First-principles data

Within DFT (r2SCAN), NaGaGeO4 [I-4] is found to have a calculated smallest direct gap of 4.128 eV. Within hybrid DFT (HSE06), NiAs-type magnesium selenide is found to have a calculated smallest direct gap of 3.373 eV. In the lab, MgSe (zinc blende, F-43m) shows a band gap of 4.05 eV (300 K).